Simulation summary

1. C15 TaV2 (Fd-3m, #227), cadmium substitutional on tantalum, 1 in 8: BEEF-vdW substitutional energy 1.67 eV
2. SrMgPdZn (R3m, #160), neutral palladium-on-magnesium antisite defect, 32-atom cell: r2SCAN meta-GGA average outward displacement of the defect's nearest neighbors -0.033 Å, maximum change in position of a host atom 0.114 Å
3. Mg3WO6 (P2_1/c, #14), (001) surface plane, 11.3 Å film: N12-SX calculated VBM–CBM gap 4.79 eV
4. V5B2Ge (I4/mcm), neutral B interstitial, 32-atom cell: HSE06 hybrid DFT DOS within ~0.4 eV of EF 0.279 states/eV per atom
5. ZrTi2AgN (P4/mmm), neutral Ti vacancy, 30-atom cell, from the pure elements: r²SCAN+D3(BJ)-ATM defect formation enthalpy ΔHf 2.21 eV
6. Sc4Ru3Ga (R-3m, #166), (10-10) surface plane, 6.5 Å film: r²SCAN+SOC (remark: doubtful: it includes the strain energy of another functional's geometry) surface formation energy 2.04 J/m^2
7. NaAg3ZrS4 (P-43m, #215): MACE-MPA-0 (machine-learned potential) formation enthalpy -0.75 eV/atom
8. Ba2ScIrO6 (Fm-3m, #225), neutral oxygen vacancy, 30-atom cell, from the pure elements: r2SCAN meta-GGA defect formation enthalpy ΔHf 3.82 eV
9. ZnGeSn2O6 (R3, #146), bismuth substitutional on germanium, 1 in 4: r2SCAN meta-GGA lattice constant a 5.481 Å, lattice parameter c 14.20 Å, ⟨dNN⟩ (dopant site, 6-fold coordination) 2.404 Å, relative change in mean atomic volume 3.064 %
10. Sr5CaO6 (C2/m, #12): DFT-LDA (remark: doubtful: it includes the strain energy of another functional's geometry) formation enthalpy -3.14 eV/atom
11. ScTlGeBr6 (P312), (11-20) surface, 14.0 Å film: HISS+SOC calculated VBM–CBM gap 4.06 eV
12. Mg2Ti3In (Amm2, #38): DFT (PBEsol) formation enthalpy 0.09 eV/atom
13. CsCdInP2 (C2/m, #12), (100) surface plane, 6.8 Å film: HSE06 hybrid DFT electron affinity χ 2.26 eV
14. InAl5N5As (P3m1, #156), sulfur substitutional on nitrogen (site 1 of 5), 1 in 15: r2SCAN meta-GGA (remark: doubtful) substitutional energy 2.00 eV
15. HfZrTa2Se8, sheet: HSE06 hybrid DFT work function Φ 4.93 eV
16. Y2SiS (I4_1/amd, #141), (100) surface plane, 11.2 Å film: r2SCAN meta-GGA work function Φ 3.75 eV
17. YIr2P2, (100) film, about 8 Å thick (on the ordered crystal's own axes), with Co for the outermost Ir: PBEsol+DMFT highest long-lived on-site d-electron moment in the paramagnetic (PM) phase 0.222 Bohr magnetons, max. d-shell μ_inst 1.408 Bohr magnetons, mass enhancement factor 1.123
18. MgZn6O7 (Cm, #8), neutral interstitial hydrogen, 28-atom cell: r2SCAN meta-GGA maximum change in position of a host atom 0.390 Å
19. MnRhPt6 (I4/mmm, #139), neutral platinum vacancy (site 1 of 2), 32-atom cell, from the pure elements: r2SCAN meta-GGA (remark: doubtful) defect formation enthalpy ΔHf 1.28 eV
20. PdCu2Sn4 (R-3m, #166): MACE-MPA-0 (machine-learned potential) (remark: without LO-TO splitting) highest-frequency Γ mode without LO–TO splitting 169 cm-1
21. Cu2ZnSiS3Se (Cm, #8), (010) surface plane, 11.1 Å film: r²SCAN+D3(BJ) electron affinity χ 3.86 eV
22. Sc3Au2Zn4 (C2/m, #12): r²SCAN-L DOS within ~0.4 eV of EF 0.604 states/eV per atom
23. NiGeO3 (R-3, #148), (0001) surface plane, 9.1 Å film: r²SCAN+rVV10 surface formation energy 1.25 J/m^2
24. MgSc2HfO6 (R3), In substituting for Hf, 1 in 4: TASK net μ_spin per cell 1 Bohr magnetons, maximum site-projected spin moment 0.136 Bohr magnetons
25. WPt2 (Cmcm, #63), (001) surface plane, 9.0 Å film: HSE03 DOS within ~0.2 eV of EF 0.466 states/eV per atom
26. Ca6Sn2O (Fm-3m, #225), lead substitutional on tin, 1 in 8: optPBE-vdW substitutional energy 0.33 eV
27. Ag3SiTe4 (I-42m, #121), (100) surface plane, 12.3 Å film: DFT (PBEsol) (remark: doubtful: the cells may differ in a second way, such as a distortion that only some of them made, so their differences needn't come from the stated change) surface formation energy 0.29 J/m^2
28. SrPdAs (P6_3/mmc, #194), (11-20) surface plane, 6.4 Å film: MACE-MPA-0 (machine-learned potential) surface formation energy 0.89 J/m^2
29. L12 Ni3Al, lead substitutional on nickel, 8.33% Pb: SCAN+rVV10 (remark: doubtful: the average over energy may be far from the value at the Fermi level itself, and can even change the other way) DOS within ~0.4 eV of EF 0.629 states/eV per atom
30. Cd5Zn3Se6Te2 (R3m, #160), neutral interstitial tellurium, 48-atom cell, from the pure elements: HSE06 hybrid DFT defect formation enthalpy ΔHf 1.71 eV
31. CaAg6In6 (C2/m, #12), neutral indium vacancy (site 2 of 3), 26-atom cell: r2SCAN meta-GGA average outward displacement of the defect's nearest neighbors -0.054 Å, maximum change in position of a host atom 0.223 Å
32. Y4ZnC2Bi (P-6m2), (11-20) surface, 9.1 Å film: optPBE-vdW (remark: doubtful: it includes the strain energy of another functional's geometry) surface formation energy 1.10 J/m^2